{"formula": "Ca2Cu4Zn3Al", "sg": "P-4m2", "xc": "r2SCAN", "lattice constant a [Å]": 3.987, "lattice constant c [Å]": 10.87}
{"formula": "In₈Al₂AsPSb₈", "sg": "C222, no. 21", "xc": "PBEsol", "formation energy [eV/atom]": -0.08}
{"formula": "KRbU₂O₆", "sg": "Fm3̄m, no. 225", "xc": "mTASK", "mean electron effective mass [m_e]": 1.23}
{"formula": "In₅AlN₅As", "sg": "P1, no. 1", "case": "Cd atom occupying an In lattice site (site 3 of 5), 1-in-10 replacement", "xc": "SG4", "density of states within about 0.4 eV of the Fermi level [states/eV per atom]": 0.071}
{"formula": "ordered Hf₀.₅Zr₀.₅O₂", "sg": "I4₁md, no. 109", "xc": "HSE06", "lattice constant a [Å]": 7.178, "lattice constant c [Å]": 10.39}
{"formula": "Hg₄SSe₂Te", "sg": "Pmm2, no. 25", "case": "I atom occupying a Se lattice site, 1-in-8 replacement", "xc": "HSE06", "remark": "doubtful: it includes the strain energy of another functional's geometry", "substitution energy [eV]": 0.30}
{"formula": "CrIr₂Zn", "sg": "P4/mmm, no. 123", "case": "neutral Ir vacancy, 32-atom supercell", "xc": "r2SCAN", "mean outward shift of the defect site's first shell of neighbours [Å]": -0.015, "largest shift of a host atom [Å]": 0.106}
{"formula": "CuCo3Ni2S8", "sg": "R3m", "case": "neutral Cu-on-Co antisite, 28-atom cell", "xc": "PBEsol", "density of states within about 0.4 eV of the Fermi level [states/eV per atom]": 0.552}
{"formula": "Al5PSb4", "sg": "Cm", "case": "Ge substituting for P, 1 in 5", "xc": "r2SCAN", "lattice constant a [Å]": 7.378, "lattice constant b [Å]": 21.45, "lattice constant c [Å]": 4.253, "mean distance from the doped site to its 4 nearest neighbours [Å]": 2.474, "change in volume per atom [%]": 0.506}
{"formula": "AuGaS₂", "sg": "R3̄m, no. 166", "xc": "SevenNet-0 (machine-learned potential)", "shear modulus (Hill average) [GPa]": 18.97, "Young's modulus (Hill average) [GPa]": 51.33, "elastic constant C11 [GPa]": 68.79, "elastic constant C12 [GPa]": 23.86, "elastic constant C13 [GPa]": 46.67, "elastic constant C33 [GPa]": 257.2}
{"formula": "Ti₂PdSiGe", "sg": "Pmc2₁, no. 26", "xc": "PBEsol", "density of states within about 0.4 eV of the Fermi level [states/eV per atom]": 0.626, "shear modulus (Hill average) [GPa]": 92.66, "Young's modulus (Hill average) [GPa]": 233.2, "highest zone-centre vibration of the computed cell [cm⁻¹]": 411.1, "energy of mixing from Ti2PdSi2 and Ti2PdGe2 in the P4/mbm structure [meV/atom]": 1.816, "Poisson's ratio (Hill average)": 0.258}
{"formula": "BaIr₂B₂", "sg": "I4/mmm, no. 139", "xc": "PBEsol", "formation energy [eV/atom]": -0.50}
{"formula": "ZnGa₂S₄", "sg": "P4̄2m, no. 111", "case": "As atom occupying a S lattice site, 1-in-16 replacement", "xc": "HSE06", "theoretical widest gap near the Fermi level [eV]": 1.549, "theoretical gap between filled and empty levels [eV]": 1.549, "net spin moment of the cell [μB]": 1, "largest spin moment on one atom [μB]": 0.424}
{"formula": "Cr₂GaSe₄", "sg": "Fd3̄m, no. 227", "xc": "r2SCAN", "lattice constant a [Å]": 10.65}
{"formula": "MnGeCl₄", "sg": "C2/m, no. 12", "case": "neutral Mn vacancy, 36-atom supercell", "xc": "r²SCAN+rVV10", "net spin moment of the cell [μB]": 23, "largest spin moment on one atom [μB]": 4.523}
{"formula": "kotulskite (PdTe)", "case": "(101̄0) facet, thickness t = 14.4 Å", "xc": "WC", "remark": "doubtful: it includes the strain energy of another functional's geometry", "surface energy [J/m2]": 0.57}
{"formula": "InSnBi", "sg": "F-43m", "xc": "r2SCAN", "lattice constant a [Å]": 7.395, "density [g/cm³]": 7.267, "mean distance to the nearest neighbour [Å]": 3.202, "shortest distance between two atoms [Å]": 3.202}
{"formula": "LaYAu₄(110) surface", "sg": "P4/mmm, no. 123", "case": "thickness t = 10.6 Å", "xc": "r2SCAN", "theoretical band gap [eV]": 0.00}
{"formula": "ordered NbW₀.₅Mo₀.₅", "sg": "Fm3̄m, no. 225", "xc": "PBEsol", "lowest optical phonon at the zone centre (negative if imaginary) [cm⁻¹]": 175.0}
{"formula": "MgLa₂Al₇", "sg": "P4̄m2, no. 115", "case": "Cd atom occupying an Al lattice site (site 1 of 5), 1-in-28 replacement", "xc": "r²SCAN+SOC", "density of states within about 0.4 eV of the Fermi level [states/eV per atom]": 0.426}
{"formula": "Cs₂KRhF₆", "sg": "Fm3̄m, no. 225", "case": "Na atom occupying a K lattice site, 1-in-4 replacement", "xc": "r2SCAN", "lattice constant a [Å]": 8.991, "mean distance from the doped site to its 6 nearest neighbours [Å]": 2.477, "change in volume per atom [%]": -2.302}
{"formula": "TaNb₂W₂Mo(010) surface", "sg": "Amm2, no. 38", "case": "thickness t = 6.8 Å", "xc": "PBEsol", "surface energy [J/m2]": 3.07}
{"formula": "wolframite-type ScNbO₄", "case": "Ir atom occupying a Sc lattice site, 1-in-8 replacement", "xc": "PBEsol", "theoretical gap between filled and empty levels [eV]": 1.460}
{"formula": "La₈P₃Se₅", "sg": "R3̄m, no. 166", "case": "neutral Se-on-P antisite, 32-atom supercell", "xc": "r2SCAN", "density of states within about 0.4 eV of the Fermi level [states/eV per atom]": 0.453}